InS6Y3 (Pnnm, No. 58) by r2SCAN shifted to the HSE06 gap -> refractive index at long wavelengths 2.65, electronic permittivity 7.03, refractive index at 589 nm 2.87, birefringence at long wavelengths 0.079, birefringence at 589 nm 0.128, onset of direct absorption at 1 per μm 2.46 eV